DFT results

## Sb2 Ti1, (101)-oriented film, t ≈ 11 Å, outermost Sb atoms replaced with Sn
r²SCAN results
density of states within about 0.2 eV of the Fermi level: 0.565 states/eV per atom

## Ir1 Nb1 Ta2 (Fm-3m), (110) face, t_film = 9.0 Å
r²SCAN results
density of states within about 0.2 eV of the Fermi level: 0.703 states/eV per atom

## C11b TaNi2, (110) face, t_film = 6.7 Å
GGA-PBE results
density of states within about 0.2 eV of the Fermi level: 0.675 states/eV per atom

## N1 Ta1, (11-20)-oriented film, t ≈ 7 Å, outermost Ta atoms replaced with Nb
r²SCAN results
density of states within about 0.2 eV of the Fermi level: 0.479 states/eV per atom

## Cd1 Mg1 (Pmma), (110) face, t_film = 6.9 Å
LDA results
density of states within about 0.2 eV of the Fermi level: 0.413 states/eV per atom

## Co1 Mo1 Si1 (F-43m), (110) face, t_film = 5.8 Å
RPBE results
density of states within about 0.2 eV of the Fermi level: 0.591 states/eV per atom
largest spin moment on one atom: 0.005 μB

## TiSn2Se6 (C2/m), sheet, 2 layers
LDA results
density of states within about 0.2 eV of the Fermi level: 0.271 states/eV per atom

## C11b NbSi2 (I4/mmm), (001) surface, 16.4 Å film
r²SCAN results
density of states within about 0.2 eV of the Fermi level: 0.303 states/eV per atom